Compound	Space group	Theory	Remark	Result
Zr3Zn2O	P4_132, No. 213	MACE-MPA-0 (machine-learned potential)	-	lowest optical phonon at the zone centre (negative if imaginary) 83.37 cm⁻¹
CrPt3	P6_3/mmc, No. 194	MACE-MPA-0 (machine-learned potential)	without LO-TO splitting	top optical phonon 202 cm⁻¹